Calculated properties

Q: What does r2SCAN give for an In atom (bonded to 6 O; 3.83 Å from the defect) at interstitial H (charge -1; as H on metal; nearest metals Ga at 1.6 Å, In at 2.3 Å, In at 2.9 Å, In at 3.5 Å and In at 3.6 Å) in amorphous In-Ga mixed oxide with a molar In-to-Ga ratio of 2:1 (remark: such values missed their lab check, which had only other elements; a learned potential made the glass; usually not the lowest form at this charge; includes a lasting rearrangement of the glass)?
A: The ¹¹⁵In NQCC (C_Q) is 187 MHz and the asymmetry η_Q of the quadrupole coupling tensor is 0.76.

Q: What does HSE06 on r2SCAN geometries give for an In atom (bonded to 6 O at 2.04 to 2.36 Å) in amorphous In-Zn mixed oxide with a molar In-to-Zn ratio of 5:1 (sample 3, generated by quenching, no defect introduced) (remark: such values missed their lab check, which had only other elements; a learned potential made the glass)?
A: The ¹¹⁵In NQCC (C_Q) is -199 MHz.

Q: What does LAK on r2SCAN geometries give for an In atom (bonded to 5 O; to 4 O without the defect; 3.41 Å from the defect) at an O vacancy (charge +2; the missing O was bonded to 1 In and 2 Ga; nearest metals In at 2.2 Å, Ga at 2.4 Å, Ga at 2.8 Å, In at 2.9 Å and In at 3.4 Å) in amorphous In-Ga mixed oxide with a molar In-to-Ga ratio of 1:1 (remark: such values missed their lab check, which had only other elements; a learned potential made the glass; includes a lasting rearrangement of the glass)?
A: The ¹¹⁵In NQCC (C_Q) is 281 MHz.

Q: What does HSE06 on r2SCAN geometries give for an In atom (bonded to 6 O at 2.12 to 2.36 Å) (the higher in coupling of 2 such) in amorphous In-Ga mixed oxide with a molar In-to-Ga ratio of 3:1 (sample 6, generated by quenching, no defect introduced) (remark: such values missed their lab check, which had only other elements; a learned potential made the glass)?
A: The ¹¹⁵In NQCC (C_Q) is -133 MHz.

Q: What does HSE06 on r2SCAN geometries give for an In atom (bonded to 5 O at 2.13 to 2.28 Å) in amorphous In-Zn mixed oxide with a molar In-to-Zn ratio of 2:1 (sample 6, generated by quenching, no defect introduced) (remark: such values missed their lab check, which had only other elements; a learned potential made the glass)?
A: The ¹¹⁵In NQCC (C_Q) is 115 MHz.

Q: What does LAK on r2SCAN geometries give for an In atom (bonded to 5 O; 2.57 Å from the defect) at interstitial H (charge +1; as a hydroxyl; nearest metals In at 2.6 Å, In at 2.7 Å, In at 2.8 Å, Zn at 3.0 Å and In at 3.1 Å) in amorphous In-Zn mixed oxide with a molar In-to-Zn ratio of 1:1 (remark: such values missed their lab check, which had only other elements; a learned potential made the glass)?
A: The ¹¹⁵In NQCC (C_Q) is 300 MHz.

Q: What does HSE06 on r2SCAN geometries give for an In atom (bonded to 6 O; 3.13 Å from the defect) at interstitial H (charge -1; as a hydroxyl; nearest metals Zn at 2.4 Å, Zn at 2.6 Å, Ga at 2.7 Å, In at 2.7 Å and In at 3.0 Å) in amorphous 3:2:1 indium-gallium-zinc oxide (remark: such values missed their lab check, which had only other elements; a learned potential made the glass; metals trap two of the electrons, and in HSE06 such forms are almost never as stable as charge +1; includes a lasting rearrangement of the glass)?
A: The ¹¹⁵In NQCC (C_Q) is 222 MHz.

Q: What does LAK on r2SCAN geometries give for an In atom (neighbours O at 2.04, 2.05, 2.09, 2.10 and 2.45 Å; nearest metal Ga at 2.92 Å; 2.27 Å from the defect) at an O vacancy (charge +2; the missing O was bonded to 2 In and 1 Ga; nearest metals Ga at 1.7 Å, In at 2.1 Å, In at 2.3 Å, In at 3.2 Å and Ga at 3.3 Å) in amorphous 3:1:1 indium-gallium-zinc oxide (remark: such values missed their lab check, which had only other elements; a learned potential made the glass)?
A: The ¹¹⁵In NQCC (C_Q) is 190 MHz and the asymmetry η_Q of the quadrupole coupling tensor is 0.44.